W (110), bare, reaction HfCp(NMe2)3 → C11H22HfN3* + H* (by C-H scission; HfCp(NMe2)3 = (cyclopentadienyl)tris(dimethylamido)hafnium) at a full inhibitor layer of 1-hexyne (bound by BuCCH → C6H9* + ½ H2; 5.4 per nm²), less one molecule per cell,, surface cell area 1.48 nm² by r²SCAN+rVV10 (remark: an unconfirmed saddle) -> reacting C-H distance at the transition state 1.80 Å, reacting H-W distance at the transition state 1.94 Å, reacting C-W distance at the transition state 3.60 Å
fragmentation of gaseous GaH₂(NiPr₂) into GaH₂ and NiPr₂⁻ upon electron capture by ωB97M-V//ωB97X-D3(BJ) (remark: not checked against measurements) -> thermochemical threshold energy at 0 K 2.62 eV
reaction Ru(C2H5)Cp(CO)* → Ru(C2H5)(CO)* + (Cp)* on Ru(10-15) by harmonic transition-state theory on RPBE//rev-vdW-DF2 (remark: the barrier may be too low, as DFT didn't follow the whole path; the barrier may be far too high, as the path may not begin at the reactant's lowest pose) -> log10 of the forward rate constant in s⁻¹ (200 °C) 9.4, log10 of the forward rate constant in s⁻¹ (300 °C) 10.0, log10 of the forward rate constant in s⁻¹ (400 °C) 10.4, log10 of the backward rate constant in s⁻¹ (300 °C, per site at unit coverages) 5.7
H at the Σ13 (431)[-111] symmetric tilt grain boundary in bcc Mo, substituting for Mo 0.9 Å from the boundary plane, one solute atom per 1.01 nm² by r2SCAN (remark: this method missed its lab check; the solute relaxes over 1 Å off that site) -> segregation energy from an interstitial site in bulk Mo (negative if bound) 0.92 eV
Cl-for-O substitution in amorphous In-Zn oxide with 1 In to every 1 Zn, O site, original bond lengths 1.93 Å (Zn) and 2.11, 2.13, 2.62 Å (In) by DD-PBE0 (remark: a learned potential made the glass; not checked against measurements; one site in one model; includes a lasting rearrangement of the glass) -> reaction energy of filling the O vacancy (negative if favourable) (from ½Cl2, charge 0 when empty and +1 when filled, Fermi level at the conduction band minimum) -2.24 eV, reaction energy of filling the O vacancy (negative if favourable) (from ½Cl2, charge +2 when empty and +1 when filled, Fermi level at the conduction band minimum) -2.81 eV
neutral Sn atom interacting with a neutral Os atom in vacuum, for the lowest-energy unrestricted determinant found by scalar-relativistic r²SCAN -> expectation value of S² (0.4 Å apart) 2.01, expectation value of S² (0.45 Å apart) 1.16, expectation value of S² (0.5 Å apart) 3.01, expectation value of S² (0.6 Å apart) 0.00, expectation value of S² (0.7 Å apart) 0.00, expectation value of S² (0.8 Å apart) 0.00
As2Se3 (C2/m), interstitial Cr by HSE06 (remark: a lower state may be missing; less sure for a partly filled d or f shell; a charge may not be stable; this method missed its lab check) -> transition level above valence band (+3/+2) 0.21 eV, transition level below conduction band (+3/+2) 0.81 eV
gas-phase ion-pair formation e⁻ + nBuOH → nBu⁺ (rearranged) + OH⁻ + e⁻, parent molecule: 1-butanol by B2GP-PLYP-D3(BJ)//ωB97X-D3(BJ) (remark: not checked against measurements) -> thermochemical threshold energy at 0 K 9.19 eV
an isolated pair of neutral Ti and In atoms, lowest electronic state found, positive if the In end is positive by scalar-relativistic r²SCAN -> dipole moment (2 Å apart) -1.84 D, dipole moment (2.2 Å apart) -2.32 D, dipole moment (2.4 Å apart) -2.63 D
bare TiN(100) slab, reaction C5H7O2* + H2 → Hacac + H* at a full inhibitor layer of acetylacetone (enol) (bound by Hacac → C5H7O2* + ½ H2; 3.4 per nm²), surface cell area 1.78 nm² by rev-vdW-DF2//r²SCAN+rVV10 (remark: r2SCAN+rVV10 missed its lab check on layers' densities and losses) -> activation barrier (from the adsorbed state) 1.36 eV, transition-state energy (relative to the separated reactants) 1.19 eV, reaction energy (from the separated reactants to the adsorbed products) 1.17 eV, reaction energy (from the separated reactants to the separated products) 1.91 eV, desorption energy of the gaseous product 0.74 eV
F on O's site in amorphous In-Ga-Zn oxide (In:Ga:Zn = 2:1:3), at an O site originally bonded to In at 2.15 Å, In at 2.18 Å, In at 2.22 Å, In at 2.28 Å, Fermi level at the conduction band minimum, against ½F2 and ½O2 by HISS (remark: a learned potential made the glass; not checked against measurements; one site in one model; includes a lasting rearrangement of the glass) -> formation energy (charge -1) 0.93 eV
cubic AlPt (P2₁3), platinum on the aluminum site by RPBE + dilute-defect thermodynamics (remark: not checked against measurements) -> effective formation energy at low temperature (stoichiometric crystal) 1.41 eV
short-circuited W(110)/Pca2_1-Hf₀.₅Zr₀.₅O₂(001)/W(110) heterostructure, 8-cation-plane ordered alloy film, W (bcc) strained to match, abrupt contacts, down-polarized single-domain state, P vs. cubic fluorite, top contact with 1/2 added N per terminal cation by PBEsol on r²SCAN+rVV10 geometries (remark: not checked against measurements) -> out-of-plane electric field in the film (negative if it opposes the polarization) 0.5 MV/cm
Si(100)-(2×1), with one Cl on each dimer atom, reaction Cl* + Si2H6 → H* + SiH2(SiH3)Cl, 1.18 nm² cell by optB88-vdW//r²SCAN+rVV10 (remark: r2SCAN+rVV10 missed its lab check on barriers; a lower, reacted state exists) -> activation barrier (from the adsorbed state) 1.48 eV
gaseous NbF5(C2H4)⁻, doublet, anion of: (ethylene)pentafluoroniobium by ωB97X-D3(BJ) -> Hirshfeld charge on the Nb atom 0.79 e, least positive Hirshfeld charge on one F atom -0.37 e, most positive Hirshfeld charge on one F atom -0.31 e, Hirshfeld charge on the ethylene ligand -0.10 e, Hirshfeld spin population on the Nb atom 0.58, lowest Hirshfeld spin population on one F atom 0.00
BN (F-43m), vacancy of N, in its lowest form at each charge by HSE06 (remark: not checked against measurements) -> relaxation volume (charge -1, Fermi level at the valence band top) -1.1 Å³, relaxation volume (charge -1, Fermi level at the conduction band bottom) -1.6 Å³, slope of the formation energy with tensile biaxial strain in the (001) plane (charge -1, Fermi level at the valence band top, minimum over orientations) -112 meV/%, slope of the formation energy with tensile biaxial strain in the (001) plane (charge -1, Fermi level at the valence band top, maximum over orientations) 357 meV/%, slope of the formation energy with tensile strain under uniaxial stress along [110] (charge -1, Fermi level at the valence band top, minimum over orientations) -57 meV/%, slope of the formation energy with tensile strain under uniaxial stress along [110] (charge -1, Fermi level at the valence band top, maximum over orientations) 180 meV/%